Relaxed structures from a DFT study of these cases:
- an O vacancy with added 2 H near the interface of amorphous La2O3 on amorphous HfO2
- an O vacancy near the interface of amorphous La2O3 on amorphous HfO2

They can include metastable forms and reference structures, such as a clean host or a free molecule. Learned potentials proposed many of the starting structures, and made any amorphous part.

A periodic cell (H2Hf40La36O133, charge +1, net moment 1 μB), relaxed in r2SCAN:
211
Lattice="11 0 0 0 11 0 0 0 24.8596" pbc="T T T"
La 1.938 9.271 0.023
O 4.454 6.194 0.309
Hf 9.648 7.166 0.303
O 8.259 2.221 0.363
La 1.183 4.834 0.43
O 0.549 7.489 0.818
La 7.633 10.624 0.906
O 0.699 10.908 0.872
La 4.463 1.994 1.113
La 7.524 4.418 1.403
O 8.862 8.594 1.399
O 0.29 3.027 1.534
O 5.916 8.613 1.562
O 9.49 5.668 1.673
O 2.885 8.649 1.986
O 6.056 0.63 2.312
O 4.422 3.761 2.552
La 4.082 6.074 2.787
O 1.609 5.622 2.907
La 0.799 0.812 2.961
O 6.458 5.874 3.014
La 4.565 9.831 3.135
O 3.277 0.9 3.183
La 0.899 7.883 3.249
La 7.811 7.787 3.349
O 9.478 0.234 3.411
O 8.107 3.503 3.485
La 10.565 4.233 3.585
La 7.571 1.261 4.08
O 9.857 7.78 4.403
O 1.118 9.965 4.4
O 1.041 2.63 4.506
O 6.712 9.527 4.494
La 3.509 2.846 4.556
O 3.938 8.2 4.835
La 6.594 4.638 5.041
O 4.213 5.12 5.045
O 5.838 2.439 5.54
La 9.934 10.04 5.619
O 7.392 6.693 5.74
O 10.04 4.321 5.83
La 2.702 10.469 6.128
O 8.608 0.916 6.236
La 5.773 8.335 6.314
O 0.778 7.439 6.487
La 2.804 6.384 6.597
La 9.648 6.482 6.631
O 2.846 1.839 6.663
La 0.491 2.573 6.848
O 5.125 10.438 7.113
O 0.654 10.776 7.093
La 6.68 1.147 7.475
O 9.275 8.789 7.618
O 1.743 4.446 7.66
O 3.106 8.625 7.712
O 4.468 5.552 8.133
La 3.889 3.275 8.302
La 0.706 8.788 8.474
O 6.506 2.987 8.908
O 6.022 8.101 8.857
O 9.588 5.948 8.964
O 0.58 2.241 9.26
La 4.317 9.81 9.337
H 6.284 7.281 9.361
O 7.472 0.112 9.538
O 4.285 1.157 9.569
La 8.252 8.928 9.675
La 7.773 4.745 9.875
La 0.548 4.812 9.907
O 1.724 6.993 9.975
O 2.126 10.171 9.985
La 9.709 1.054 10.228
La 3.917 6.293 10.207
O 2.96 3.964 10.448
O 10.332 9.641 10.364
O 9.503 3.448 10.582
La 2.115 1.296 10.747
La 6.034 1.701 11.12
O 5.974 3.959 11.546
O 3.973 8.437 11.547
La 1.344 8.787 11.764
O 8.271 1.38 12.137
O 0.066 1.29 12.227
O 8.233 5.394 12.258
O 7.758 9.612 12.305
O 3.846 1.553 12.37
O 10.819 7.11 12.386
O 0.972 4.649 12.466
O 4.416 5.793 12.558
La 9.67 3.344 12.918
La 3.169 3.786 12.901
Hf 6.429 5.127 13.106
La 8.689 7.662 13.083
O 2.036 10.692 13.218
Hf 4.266 7.668 13.366
Hf 8.064 0.071 13.598
O 6.036 0.804 13.641
O 2.255 7.486 13.624
H 7.249 3.277 13.657
O 6.301 7.193 13.689
Hf 0.764 6.16 13.849
Hf 3.864 0.331 14.025
Hf 0.405 0.563 14.14
O 9.873 9.888 14.139
O 4.445 9.414 14.442
O 9.581 1.521 14.545
O 1.331 2.286 14.629
O 5.312 4.251 14.601
O 10.615 4.575 14.771
O 2.417 5.016 14.929
O 7.824 5.747 14.958
O 10.272 7.228 15.029
O 4.132 1.986 15.083
Hf 6.231 2.345 15.094
O 4.508 7.025 15.506
O 7.645 8.95 15.475
O 7.526 0.735 15.686
Hf 6.599 7.133 15.827
O 2.713 10.833 15.898
Hf 1.136 3.696 16.011
O 8.047 3.273 16.101
Hf 9.71 8.941 16.059
O 10.981 0.025 16.206
Hf 4.127 4.893 16.184
Hf 9.402 5.435 16.197
Hf 3.959 9.091 16.437
O 5.142 0.051 16.467
Hf 9.283 1.448 16.696
O 5.443 2.949 16.947
O 2.92 3.431 16.923
O 0.411 5.682 16.907
O 8.664 7.184 17.069
Hf 6.837 10.258 17.072
Hf 3.748 1.509 17.214
O 10.666 2.929 17.178
O 2.247 8.365 17.206
O 5.928 5.547 17.27
O 5.753 8.454 17.279
O 8.834 10.431 17.445
Hf 1.439 10.334 17.548
O 3.345 6.044 17.662
O 10.853 8.915 17.73
Hf 7.107 3.665 17.9
O 1.822 1.375 18.028
O 8.762 4.88 18.085
O 7.886 1.802 18.228
Hf 1.42 6.624 18.324
O 3.497 10.341 18.254
O 1.415 4.521 19.02
Hf 4.826 6.253 19.012
O 6.244 10.346 19.005
O 10.113 1.055 19.116
O 4.581 1.696 19.17
Hf 0.571 2.642 19.189
Hf 8.874 6.529 19.22
O 8.457 8.512 19.227
Hf 9.849 10.012 19.326
O 0.93 10.309 19.555
O 6.837 6.509 19.693
O 10.845 6.974 19.66
O 7.023 3.418 19.89
O 4.429 4.553 19.866
Hf 4.461 10.801 19.965
O 2.715 6.651 20.1
O 4.769 7.97 20.085
Hf 6.673 8.642 20.166
O 9.942 3.308 20.318
Hf 8.438 1.861 20.358
Hf 5.239 2.845 20.819
Hf 2.419 4.686 20.847
O 8.475 10.766 20.777
O 1.72 2.615 20.853
O 10.338 9.137 21.236
O 3.141 9.668 21.151
O 9.062 5.878 21.29
O 5.733 9.971 21.421
O 0.634 5.235 21.503
Hf 1.216 9.974 21.472
O 4.117 1.074 21.675
O 6.697 1.672 21.654
O 7.564 7.97 21.812
Hf 10.815 7.053 21.938
Hf 3.604 7.672 21.851
O 3.71 3.512 22.074
Hf 10.115 4.065 22.283
O 6.1 4.265 22.278
O 9.09 2.218 22.412
O 1.532 8.151 22.428
Hf 7.338 5.959 22.472
Hf 8.561 9.606 22.537
O 2.975 5.872 22.598
O 1.095 0.45 22.712
O 5.366 6.718 22.682
Hf 2.459 2.051 22.874
Hf 5 10.753 23.134
O 0.658 3.16 23.363
O 8.384 4.42 23.415
O 9.709 8.134 23.355
Hf 7.261 2.591 23.472
Hf 4.489 4.803 23.621
O 4.115 8.86 23.644
O 10.6 5.789 23.664
O 6.713 9.479 23.832
O 9.086 10.79 23.951
O 3.366 0.615 24.145
O 6.063 1.013 24.229
O 7.422 6.658 24.426
O 3.069 3.468 24.469
La 10.466 1.51 24.585
Hf 5.702 7.796 24.628
O 5.86 3.655 24.712

A periodic cell (H2Hf40La36O133, charge -1, net moment 1 μB), relaxed in r2SCAN:
211
Lattice="11 0 0 0 11 0 0 0 24.8596" pbc="T T T"
La 1.963 9.146 0.084
O 4.442 6.164 0.286
Hf 9.656 7.085 0.346
O 8.289 2.173 0.366
La 1.25 4.685 0.37
O 0.585 7.318 0.853
O 0.71 10.813 0.866
La 7.649 10.564 0.975
La 4.34 1.956 1.11
O 0.297 3.021 1.493
La 7.539 4.341 1.511
O 8.895 8.506 1.453
O 5.912 8.577 1.581
O 9.458 5.632 1.754
O 2.887 8.525 2.027
O 5.973 0.622 2.245
O 3.625 3.835 2.326
La 3.997 6.058 2.872
La 0.669 0.785 2.96
O 6.32 5.715 3.026
O 3.191 0.835 3.134
La 4.526 9.795 3.19
O 9.369 0.16 3.293
La 0.711 7.939 3.284
La 7.661 7.685 3.404
O 8.093 3.455 3.566
La 10.521 4.283 3.706
O 1.505 5.853 3.721
La 7.461 1.218 4.065
O 6.615 9.482 4.449
O 1.015 9.985 4.423
O 0.872 2.566 4.521
La 3.367 2.819 4.505
O 9.694 7.819 4.465
O 3.895 8.127 4.86
O 4.202 4.953 5.053
O 5.674 2.288 5.278
La 6.528 4.515 5.372
O 7.263 6.712 5.734
La 9.793 10.044 5.666
O 9.906 4.374 5.885
La 2.599 10.559 6.147
O 8.442 0.926 6.219
La 2.554 6.465 6.349
La 5.669 8.322 6.456
O 0.565 7.606 6.56
O 2.72 1.961 6.688
La 9.498 6.555 6.676
La 0.367 2.612 6.903
O 5.035 10.566 7.019
O 0.507 10.852 7.103
La 6.57 1.32 7.5
O 8.995 8.837 7.596
O 1.566 4.549 7.657
O 2.976 8.802 7.656
O 6.407 3.708 7.824
O 4.198 5.869 7.892
La 3.803 3.532 8.18
La 0.613 8.888 8.518
O 5.801 8.201 8.902
O 9.462 6.097 9.031
O 0.471 2.182 9.222
La 4.345 10.012 9.246
O 4.395 1.428 9.448
O 7.095 10.982 9.578
La 7.783 4.618 9.703
La 7.972 8.809 9.67
La 0.575 5.004 9.929
La 4.143 6.644 9.998
O 1.771 7.138 10.002
O 2.092 10.303 9.984
La 9.624 1 10.175
O 2.88 4.01 10.349
O 10.179 9.62 10.34
La 2.091 1.448 10.628
O 9.586 3.528 10.573
H 6.616 6.503 10.995
La 6.037 1.545 11.215
O 5.965 3.878 11.373
O 3.992 8.597 11.571
La 1.371 8.841 11.733
O 8.307 1.303 12.139
O 0.103 1.26 12.186
O 8.331 5.319 12.339
O 3.806 1.54 12.36
O 1.002 4.662 12.434
O 4.405 5.871 12.394
O 10.858 7.111 12.355
O 7.69 9.553 12.369
La 3.219 3.878 12.723
La 9.684 3.345 12.858
Hf 6.426 5.152 12.857
La 8.724 7.623 13.067
Hf 4.286 7.699 13.317
O 2.037 10.622 13.313
H 7.237 3.249 13.543
Hf 8.077 0.019 13.616
O 6.044 0.8 13.637
O 2.287 7.497 13.595
O 6.307 7.168 13.669
Hf 0.809 6.168 13.812
Hf 3.847 0.34 14.018
Hf 0.397 0.556 14.083
O 9.873 9.878 14.124
O 9.589 1.514 14.546
O 5.354 4.302 14.483
O 4.475 9.431 14.453
O 1.363 2.239 14.61
O 10.656 4.58 14.744
O 2.463 4.988 14.865
Hf 6.272 2.384 15.038
O 7.907 5.814 14.996
O 10.344 7.246 15.013
O 4.191 1.974 15.094
O 4.507 7.021 15.471
O 7.691 8.912 15.502
O 7.528 0.708 15.68
Hf 6.581 7.108 15.768
Hf 1.171 3.674 15.944
O 2.774 10.854 15.948
O 8.05 3.243 16.061
Hf 4.16 4.867 16.113
Hf 9.766 8.94 16.07
Hf 9.48 5.481 16.183
O 0.014 10.989 16.188
Hf 3.991 9.091 16.436
O 5.176 0.024 16.535
Hf 9.307 1.432 16.659
O 5.468 2.993 16.906
O 2.938 3.42 16.89
O 0.493 5.667 16.882
O 8.842 7.213 17.125
Hf 6.876 10.222 17.071
Hf 3.786 1.508 17.201
O 10.714 2.898 17.151
O 5.965 5.55 17.222
O 2.272 8.357 17.191
O 5.774 8.42 17.269
O 8.87 10.431 17.457
O 3.385 6.014 17.625
Hf 1.475 10.332 17.562
O 10.897 8.931 17.757
Hf 7.149 3.663 17.868
O 8.799 4.876 18.047
O 1.867 1.362 18.051
O 7.938 1.81 18.218
Hf 1.473 6.61 18.308
O 3.519 10.293 18.296
O 1.448 4.508 19.014
Hf 4.869 6.246 18.967
O 6.292 10.309 19.018
O 10.154 1.041 19.145
O 4.637 1.675 19.159
Hf 0.596 2.633 19.166
Hf 8.929 6.521 19.2
O 8.502 8.505 19.259
Hf 9.888 10.003 19.349
O 6.881 6.503 19.648
O 0.969 10.29 19.582
O 10.894 6.947 19.66
O 4.486 4.55 19.837
O 7.062 3.421 19.871
Hf 4.507 10.776 19.967
O 2.755 6.634 20.083
O 4.81 7.939 20.088
Hf 6.713 8.611 20.179
O 9.967 3.3 20.315
Hf 8.472 1.85 20.36
O 1.746 2.597 20.834
Hf 5.29 2.835 20.796
Hf 2.458 4.671 20.825
O 8.521 10.75 20.813
O 3.188 9.641 21.179
O 9.095 5.856 21.3
O 10.37 9.099 21.262
O 5.773 9.942 21.436
O 0.674 5.203 21.511
Hf 1.254 9.928 21.489
O 6.739 1.672 21.639
O 4.155 1.047 21.67
O 7.598 7.934 21.828
Hf 3.647 7.636 21.855
O 3.752 3.493 22.02
Hf 10.842 7.012 21.957
Hf 10.137 4.035 22.285
O 6.136 4.232 22.308
O 9.119 2.187 22.421
O 1.569 8.101 22.438
Hf 7.378 5.93 22.5
O 3.015 5.836 22.585
Hf 8.589 9.563 22.565
O 1.102 0.435 22.683
O 5.405 6.682 22.681
Hf 2.5 2.008 22.812
Hf 5.02 10.703 23.149
O 0.677 3.123 23.361
O 8.413 4.385 23.422
O 9.742 8.088 23.395
Hf 7.275 2.557 23.503
Hf 4.527 4.768 23.62
O 10.626 5.729 23.668
O 4.133 8.809 23.662
O 6.726 9.433 23.857
O 9.087 10.737 23.995
O 3.371 0.57 24.132
O 6.072 0.986 24.207
O 3.09 3.384 24.359
O 7.445 6.619 24.449
La 10.491 1.443 24.565
Hf 5.711 7.746 24.659
O 5.858 3.619 24.771

A periodic cell (H2Hf40La36O133, charge -2), relaxed in r2SCAN:
211
Lattice="11 0 0 0 11 0 0 0 24.8596" pbc="T T T"
La 1.901 9.216 0.044
O 4.427 6.169 0.324
Hf 9.597 7.114 0.325
O 8.239 2.205 0.382
La 1.182 4.805 0.466
O 0.667 10.876 0.849
O 0.499 7.448 0.862
La 7.608 10.569 0.923
La 4.395 1.944 1.102
O 8.79 8.526 1.421
O 0.289 3.003 1.53
La 7.451 4.363 1.528
O 5.864 8.553 1.591
O 9.429 5.601 1.678
O 2.833 8.638 2.009
O 5.99 0.575 2.266
O 4.2 3.745 2.481
La 4.084 6.03 2.881
La 0.749 0.766 2.961
O 1.542 5.611 2.997
O 3.228 0.846 3.138
O 6.401 5.779 3.106
La 4.529 9.785 3.185
La 0.857 7.863 3.301
O 9.446 0.177 3.374
La 7.718 7.718 3.414
O 8.098 3.46 3.579
La 10.521 4.193 3.615
La 7.504 1.204 4.052
O 9.796 7.772 4.405
O 1.089 9.96 4.425
O 0.97 2.558 4.519
La 3.466 2.794 4.541
O 6.653 9.488 4.484
O 3.925 8.049 4.818
O 4.201 4.98 5.12
O 5.737 2.286 5.324
La 6.575 4.52 5.391
La 9.873 10.048 5.65
O 7.345 6.696 5.793
O 10.063 4.372 5.851
O 8.478 0.883 6.198
La 2.639 10.526 6.173
O 0.718 7.542 6.45
La 5.738 8.336 6.455
La 2.752 6.464 6.552
La 9.626 6.537 6.629
O 2.811 1.916 6.738
La 0.484 2.647 6.898
O 5.052 10.533 7.023
O 0.575 10.806 7.136
La 6.589 1.275 7.469
O 9.142 8.804 7.578
O 1.747 4.524 7.676
O 3.062 8.734 7.659
O 6.637 3.616 7.851
O 4.421 5.779 8.02
La 3.907 3.463 8.28
La 0.648 8.79 8.513
O 5.888 8.282 8.878
O 9.761 6.101 8.979
O 0.488 2.289 9.231
La 4.357 9.963 9.299
O 7.402 0.252 9.523
O 4.516 1.373 9.457
La 7.85 4.842 9.653
La 8.047 8.916 9.663
La 0.676 4.95 9.961
O 1.907 7.026 9.963
O 2.12 10.226 9.955
La 4.287 6.532 10.133
La 9.679 0.978 10.197
O 10.275 9.586 10.316
O 2.897 3.829 10.412
O 9.291 3.351 10.471
La 2.093 1.398 10.607
H 7.125 6.957 10.798
O 6.029 4.16 10.994
La 6.028 1.76 11.33
O 4.013 8.47 11.6
La 1.393 8.775 11.743
O 8.299 1.245 12.122
O 0.118 1.249 12.168
O 3.753 1.383 12.303
O 8.249 5.268 12.298
O 10.827 7.085 12.323
O 7.711 9.528 12.306
O 0.945 4.623 12.427
O 4.334 5.712 12.477
La 9.528 3.315 12.861
La 3.101 3.71 12.903
Hf 6.356 4.926 12.889
La 8.616 7.522 13.006
H 5.454 3.1 13.088
O 1.995 10.559 13.321
Hf 4.249 7.574 13.379
O 6.007 0.699 13.59
O 2.234 7.438 13.601
Hf 8.034 10.986 13.601
O 6.256 7.062 13.665
Hf 0.739 6.134 13.806
Hf 3.848 0.28 14.013
Hf 0.38 0.537 14.085
O 9.841 9.872 14.157
O 4.414 9.354 14.443
O 9.56 1.5 14.504
O 1.343 2.243 14.592
O 5.476 4.523 14.77
O 10.618 4.528 14.75
Hf 6.206 2.465 14.881
O 2.412 4.97 14.914
O 4.12 2.012 14.995
O 7.946 5.849 14.988
O 10.323 7.211 14.997
O 4.441 7.016 15.52
O 7.629 8.881 15.49
O 7.471 0.753 15.651
Hf 6.536 7.031 15.764
O 2.731 10.851 15.925
Hf 1.127 3.652 15.962
Hf 9.699 8.858 16.039
O 8.11 3.313 16.059
O -0.001 0.086 16.198
Hf 4.12 4.862 16.198
Hf 9.425 5.378 16.208
Hf 3.96 9.052 16.437
O 5.118 10.989 16.454
Hf 9.269 1.432 16.597
O 5.43 2.949 16.89
O 2.894 3.386 16.913
O 0.444 5.645 16.905
Hf 6.837 10.23 17.021
O 8.808 7.165 17.126
Hf 3.77 1.496 17.169
O 10.678 2.893 17.183
O 2.223 8.35 17.196
O 5.936 5.552 17.316
O 5.753 8.406 17.258
O 8.832 10.448 17.421
Hf 1.438 10.342 17.528
O 3.356 6.035 17.691
O 10.84 8.95 17.709
Hf 7.109 3.61 17.834
O 1.846 1.353 18.074
O 8.738 4.857 18.1
O 7.95 1.802 18.213
Hf 1.429 6.607 18.315
O 3.492 10.295 18.271
O 1.418 4.514 19.041
Hf 4.857 6.243 19.017
O 6.237 10.325 18.975
O 10.144 1.035 19.25
O 4.593 1.681 19.151
Hf 0.568 2.628 19.18
Hf 8.885 6.523 19.196
O 8.455 8.511 19.23
Hf 9.849 10.003 19.313
O 0.939 10.247 19.547
O 6.854 6.51 19.74
O 10.85 6.973 19.659
O 6.998 3.396 19.852
O 4.42 4.558 19.888
Hf 4.46 10.789 19.945
O 2.7 6.656 20.126
O 4.776 7.965 20.091
Hf 6.681 8.651 20.168
O 9.928 3.325 20.324
Hf 8.437 1.861 20.355
Hf 5.237 2.835 20.805
O 8.437 10.739 20.779
O 1.708 2.614 20.863
Hf 2.414 4.684 20.855
O 3.148 9.665 21.18
O 9.067 5.889 21.309
O 10.323 9.133 21.251
O 5.734 9.978 21.419
O 0.628 5.232 21.521
Hf 1.212 9.959 21.467
O 4.11 1.069 21.663
O 6.701 1.687 21.657
Hf 3.591 7.655 21.848
O 7.55 7.976 21.833
Hf 10.799 7.041 21.952
O 3.704 3.501 22.072
Hf 10.106 4.056 22.286
O 6.085 4.255 22.288
O 9.089 2.201 22.425
O 1.52 8.141 22.434
Hf 7.322 5.952 22.459
Hf 8.558 9.595 22.538
O 2.963 5.861 22.62
O 1.064 0.45 22.687
O 5.348 6.705 22.684
Hf 2.439 2.043 22.855
Hf 4.973 10.727 23.129
O 0.643 3.149 23.374
O 8.37 4.412 23.392
O 9.703 8.121 23.383
Hf 7.245 2.587 23.49
Hf 4.476 4.782 23.634
O 10.596 5.771 23.685
O 4.09 8.836 23.661
O 6.677 9.456 23.853
O 9.053 10.775 23.97
O 3.331 0.592 24.127
O 6.035 0.999 24.208
O 3.047 3.441 24.45
O 7.396 6.637 24.418
La 10.443 1.496 24.582
Hf 5.671 7.764 24.643
O 5.843 3.636 24.737

A periodic cell (H2Hf40La36O133, charge -2), relaxed in r2SCAN:
211
Lattice="11 0 0 0 11 0 0 0 24.8596" pbc="T T T"
La 1.973 9.136 0.092
O 4.442 6.176 0.278
Hf 9.66 7.072 0.346
O 8.296 2.198 0.353
La 1.272 4.676 0.397
O 0.587 7.315 0.859
O 0.742 10.818 0.851
La 7.696 10.585 1.021
La 4.328 1.961 1.111
O 0.3 3.013 1.492
La 7.527 4.341 1.515
O 8.895 8.481 1.46
O 5.902 8.578 1.59
O 9.46 5.613 1.746
O 2.877 8.519 2.043
O 5.957 0.63 2.244
O 3.549 3.855 2.291
La 0.62 0.776 2.947
La 3.971 6.071 2.864
O 9.261 0.224 3.026
O 6.29 5.716 3.009
O 3.162 0.837 3.109
La 4.519 9.807 3.193
La 0.681 7.938 3.29
La 7.632 7.683 3.406
O 8.068 3.461 3.569
La 10.499 4.274 3.695
O 1.468 5.852 3.711
La 7.428 1.22 4.073
O 6.611 9.495 4.445
O 0.94 10 4.428
O 0.827 2.543 4.509
La 3.323 2.819 4.49
O 9.664 7.838 4.459
O 3.877 8.137 4.852
O 4.161 4.958 5.027
O 5.623 2.298 5.231
La 6.483 4.513 5.371
O 7.24 6.715 5.721
La 9.768 10.005 5.726
O 9.894 4.372 5.863
O 8.451 0.912 6.186
La 2.569 10.545 6.162
La 2.526 6.46 6.347
O 0.531 7.62 6.537
La 5.641 8.315 6.469
O 2.687 1.937 6.659
La 9.478 6.53 6.677
La 0.33 2.612 6.899
O 5.02 10.557 7.021
O 0.475 10.832 7.132
La 6.594 1.327 7.519
O 1.56 4.54 7.606
O 2.957 8.781 7.646
O 8.981 8.821 7.612
O 6.359 3.722 7.761
O 4.173 5.866 7.871
La 3.781 3.519 8.161
La 0.596 8.853 8.542
O 5.782 8.172 8.899
O 9.505 5.999 8.979
O 0.495 2.229 9.223
La 4.352 10.008 9.244
O 4.365 1.431 9.43
O 7.009 10.907 9.575
La 7.772 4.534 9.669
La 7.949 8.808 9.711
La 0.557 4.965 9.927
La 4.121 6.627 9.992
O 1.757 7.133 10.001
O 2.08 10.291 9.979
La 9.629 1.04 10.159
O 2.889 4.031 10.33
O 10.166 9.564 10.357
La 2.098 1.433 10.625
O 9.623 3.543 10.617
H 6.573 6.46 11.033
La 6.06 1.497 11.173
O 5.934 3.862 11.374
O 3.981 8.586 11.566
La 1.362 8.836 11.737
O 8.339 1.28 12.143
O 0.129 1.289 12.208
O 3.788 1.559 12.368
O 1.016 4.662 12.444
O 8.327 5.328 12.351
O 4.385 5.879 12.396
O 10.86 7.101 12.369
O 7.682 9.538 12.387
La 3.231 3.876 12.704
Hf 6.415 5.15 12.815
La 9.683 3.347 12.872
La 8.731 7.609 13.085
Hf 4.285 7.702 13.312
O 2.046 10.615 13.318
H 7.247 3.253 13.534
Hf 8.083 0.013 13.618
O 6.063 0.811 13.638
O 2.289 7.506 13.608
O 6.304 7.165 13.677
Hf 0.825 6.162 13.817
Hf 3.86 0.347 13.999
Hf 0.409 0.56 14.08
O 9.885 9.879 14.13
O 5.363 4.313 14.483
O 4.488 9.436 14.452
O 9.6 1.513 14.56
O 1.38 2.228 14.641
O 10.672 4.581 14.76
O 2.474 4.985 14.871
Hf 6.286 2.392 15.025
O 7.936 5.843 15.024
O 10.367 7.252 15.026
O 4.21 1.968 15.098
O 4.501 7.025 15.476
O 7.709 8.902 15.523
O 7.536 0.704 15.691
Hf 6.575 7.108 15.761
Hf 1.185 3.672 15.954
O 2.787 10.856 15.955
O 8.062 3.244 16.06
Hf 4.169 4.869 16.108
Hf 9.788 8.944 16.079
Hf 9.505 5.493 16.198
O 0.024 10.989 16.199
Hf 4.002 9.098 16.431
O 5.188 0.015 16.549
Hf 9.32 1.431 16.655
O 5.483 2.993 16.906
O 2.957 3.422 16.896
O 0.516 5.671 16.893
Hf 6.891 10.217 17.075
Hf 3.801 1.508 17.197
O 10.723 2.9 17.163
O 5.974 5.554 17.221
O 8.902 7.224 17.155
O 2.284 8.362 17.198
O 5.781 8.417 17.272
O 8.884 10.436 17.47
O 3.395 6.017 17.63
Hf 1.489 10.34 17.569
O 10.916 8.941 17.771
Hf 7.162 3.663 17.863
O 1.879 1.369 18.056
O 8.808 4.881 18.054
O 7.958 1.817 18.224
Hf 1.489 6.626 18.311
O 3.528 10.297 18.305
O 1.46 4.51 19.018
Hf 4.883 6.252 18.963
O 6.304 10.311 19.023
O 10.168 1.044 19.171
O 4.65 1.679 19.16
Hf 0.605 2.638 19.171
Hf 8.946 6.529 19.204
O 8.515 8.512 19.272
Hf 9.901 10.009 19.36
O 0.984 10.297 19.592
O 6.894 6.509 19.65
O 10.91 6.955 19.671
O 4.497 4.559 19.837
O 7.071 3.428 19.869
Hf 4.519 10.781 19.971
O 2.764 6.643 20.086
O 4.82 7.944 20.088
Hf 6.724 8.615 20.184
O 9.977 3.31 20.321
Hf 8.483 1.856 20.363
O 1.756 2.602 20.839
Hf 5.3 2.841 20.792
Hf 2.469 4.677 20.824
O 8.529 10.754 20.825
O 3.198 9.644 21.181
O 9.108 5.864 21.306
O 10.382 9.105 21.273
O 5.782 9.944 21.441
O 0.686 5.206 21.514
Hf 1.265 9.932 21.497
O 6.747 1.677 21.636
O 4.165 1.052 21.671
O 7.607 7.938 21.832
Hf 3.66 7.643 21.855
O 3.763 3.499 22.016
Hf 10.854 7.016 21.964
Hf 10.15 4.04 22.292
O 6.145 4.24 22.307
O 9.126 2.192 22.423
O 1.58 8.105 22.446
Hf 7.387 5.936 22.498
O 3.024 5.843 22.582
Hf 8.592 9.568 22.58
O 1.11 0.444 22.683
O 5.413 6.69 22.678
Hf 2.509 2.013 22.81
Hf 5.036 10.71 23.157
O 0.686 3.124 23.367
O 8.422 4.396 23.418
O 9.745 8.085 23.4
Hf 7.279 2.568 23.502
Hf 4.534 4.777 23.617
O 10.642 5.729 23.671
O 4.143 8.816 23.667
O 6.738 9.438 23.859
O 9.105 10.735 24.008
O 3.383 0.577 24.132
O 6.081 1 24.205
O 3.098 3.388 24.349
O 7.448 6.619 24.449
La 10.494 1.448 24.57
Hf 5.725 7.759 24.662
O 5.856 3.627 24.77
